Formula; Space group; Case; Functional; Remark; Relaxation volume in charge state -1 with the Fermi level at the valence band maximum [Å3]; Relaxation volume ΔV_rel of the -1 charge state, Fermi energy at the conduction band edge [Å3]
HfSiO4; I4_1/amd; point defect Au_i, in the energetically most favorable arrangement on its migration route; DFT-PBEsol; "a rival form or path lies close; not checked against measurements"; 13.8; 10.2